DFT results

* PtAu7 (space group Fm-3m), neutral Au vacancy (next to 10 Au and 2 Pt), 32-atom cell: PBEsol electronic density of states near the Fermi level (within about 0.4 eV) 0.304 states/eV per atom
* Hf2AsP (space group P63/mmc, No. 194): HISS electronic density of states near the Fermi level (within about 0.4 eV) 0.194 states/eV per atom
* Ni2ZrHf2Si3 (space group C2/m, No. 12), silicon-site gallium (next to 1 Hf, 3 Ni, 1 Si and 4 Zr), 8.33% Ga: PBEsol electronic density of states near the Fermi level (within about 0.4 eV) 0.564 states/eV per atom
* NpFe4Al8 (space group I4/mmm), Si substituting for Al (14-fold site), 12.5% Si: MS1 (remark: doubtful) electronic density of states near the Fermi level (within about 0.4 eV) 0.799 states/eV per atom, spin polarization ratio near the Fermi energy -61.79 %, net magnetic moment of the simulation cell (spin only) 2.059 μ_B, largest on-site spin moment 3.683 μ_B
* In2AgAu6Sb (space group Cm, No. 8), neutral vacant indium site (10-fold site), 30-atom cell: r2SCAN electronic density of states near the Fermi level (within about 0.4 eV) 0.303 states/eV per atom
* Ga4CuAg (space group P4/mmm, No. 123): TM electronic density of states near the Fermi level (within about 0.4 eV) 0.306 states/eV per atom
* MoZr2Ti2C5 (space group R3m, No. 160): vdW-DF3-opt1 electronic density of states near the Fermi level (within about 0.4 eV) 0.275 states/eV per atom
* Ta4AlC3 (space group P63/mmc), Zr substituting for Al, 25% Zr: PBEsol electronic density of states near the Fermi level (within about 0.4 eV) 0.354 states/eV per atom
* Sn3Au4Ba2Sb (space group C222, No. 21), gold-site lithium (site 1 of 3), 1 in 12: HSE06 electronic density of states near the Fermi level (within about 0.4 eV) 0.379 states/eV per atom
* Y4PSe2S (space group P2/m, No. 10), sulfur-site chlorine, 1 in 4: HSE06 electronic density of states near the Fermi level (within about 0.4 eV) 0.326 states/eV per atom
* Fe2Cr3MgO8 (space group R3m, No. 160), neutral vacant iron site (6-fold site), 28-atom cell: PBEsol electronic density of states near the Fermi level (within about 0.4 eV) 0.449 states/eV per atom, spin polarization ratio near the Fermi energy 38.41 %, net magnetic moment of the simulation cell (spin only) 11.65 μ_B, largest on-site spin moment 3.652 μ_B
* In5CoSc (space group P4/mmm, No. 123): HSE06 electronic density of states near the Fermi level (within about 0.4 eV) 0.305 states/eV per atom